Computed values

crystal	space group	system	theory	remark	result
silver (Ag)	Fm-3m, No. 225	silicon on a silver site at a coherent twin boundary (CTB) on (111), referenced to the corresponding site in the bulk crystal	r2SCAN (VASP)	not checked against measurements	site energy (0.0 Å from the fault's middle, in hexagonal stacking) -0.026 eV; site energy (2.4 Å from the fault's middle, in cubic stacking) -0.005 eV; site energy (4.8 Å from the fault's middle, in cubic stacking) 0.000 eV
copper (Cu)	Fm-3m, No. 225	magnesium impurity atom on the (111) facet, unreconstructed vicinal (332) surface, close-packed B-type steps (triangular microfacet), terrace width 11.7 Å, one Mg per 7.6 Å of step length, relative to Mg substituting for a surface Cu atom at the terrace center	GGA-PBEsol	not checked against measurements	site energy (in place of a step-edge Cu atom) -0.23 eV; site energy (in place of a top-layer Cu atom at the step's foot) 0.47 eV; site energy (attached to the step as an adatom, with the extra Cu atom at the bulk's energy) -0.08 eV; site energy (as an adatom on the terrace, with the extra Cu atom at the bulk's energy) 0.42 eV